Calculations on a surface Mo atom (bonded to 10 Mo, and to C of the adsorbate; level with the adsorbate-free surface's top heavy atom) beside intact adsorbed imidazole on bare Mo(110) (coverage 0.89 per nm²) with RPBE ΔSCF on r²SCAN+rVV10 geometries (remark: its lab check passed, but had no case like this) yield a core-level Mo 3d5/2 binding energy (from the Fermi level, calibrated to one measured line) of 227.65 eV and a core-level Mo 3d5/2 binding-energy shift (relative to the substrate's own line) of -0.24 eV.